When YbPdAl2 in Cmcm is calculated with r2SCAN, the magnitude of the volume change per added H atom is 1.2 Å^3.